Calculated properties

| crystal | space group | case | theory | remark | total spin magnetic moment of the cell [μ_B] |
|---|---|---|---|---|---|
| BiSc₂O₄Cl | P4/mmm | point defect v_Cl⁰, periodic cell with 32 atoms | GGA-PBEsol | doubtful | 1 |
| Ni₂₀B₆Sn₃ | Fm3̄m | point defect v_Ni⁰ (3-fold site), periodic cell with 29 atoms | GGA-PBEsol | doubtful | 0.000 |